Simulation summary

| Crystal | Space group | Functional | Density [g/cm³] | Energy above competing phases [meV/atom] | Cohesive energy [eV/atom] | States at Fermi level [per eV per atom] |
|---|---|---|---|---|---|---|
| Al2 Cu2 Ge1 | P-3m1 | r²SCAN | 5.56 | 226 | 3.74 | 0.35 |
| Al8 Ni5 Pt5 Ti1 Zn1 | I-4 | r²SCAN | 9.98 | 51 | 5.13 | 0.43 |